Q: What does transition-state theory on rev-vdW-DF2//r2SCAN+rVV10 give for MoO2Cl2 adsorbed on a full inhibitor layer of trimethoxy(phenyl)silane (bound by SiPh(OMe)3 → SiC8H11O2* + CH3O*; 1.1 per nm²) on bare TiN(100) slab (cell footprint 1.78 nm², gas pressure set to 10 Pa) (remark: not checked against measurements; its electronic state is in doubt; with estimated vibrations)?
A: The log10(equilibrium coverage) of the molecularly adsorbed species at 400 °C, as a fraction of sites and with reactions neglected is 0.0.

Q: What does transition-state theory on rev-vdW-DF2//r2SCAN+rVV10 give for tricarbonyl(trimethylenemethane)ruthenium adsorbed on a full inhibitor layer of bis(dimethylamino)dimethylsilane (bound by SiMe2(NMe2)2 → SiC6H17N2* + ½ H2; 1.9 per nm²), less one molecule per cell, on bare Ru(0001) (1.57 nm² cell, gas at 10 Pa) (remark: not checked against measurements; with estimated vibrations)?
A: The log10(equilibrium coverage) of the molecularly adsorbed species at 250 °C, as a fraction of sites and with reactions neglected is 0.0.

Q: What does transition-state theory on ωB97M-V//r2SCAN+rVV10 give for dicarbonyl(cyclopentadienyl)(ethyl)ruthenium adsorbed on amorphous SiO2 with 4.1 OH per nm² (1.45 nm² cell, gas at 10 Pa) (remark: not checked against measurements; one patch of a glass that a learned potential made; the slab has a lower form)?
A: The log10(equilibrium coverage) of the molecularly adsorbed species at 250 °C, as a fraction of sites and with reactions neglected is -6.2.

Q: What does transition-state theory on r2SCAN+rVV10 give for W(CO)6 adsorbed on amorphous Al2O3 with 7.2×10¹⁴ OH/cm² (cell footprint 1.11 nm², gas pressure set to 10 Pa) (remark: not checked against measurements; includes a surface proton's move; one patch of a glass that a learned potential made; the slab has a lower form)?
A: The log10(equilibrium coverage) of the molecularly adsorbed species at 250 °C, as a fraction of sites and with reactions neglected is -6.5.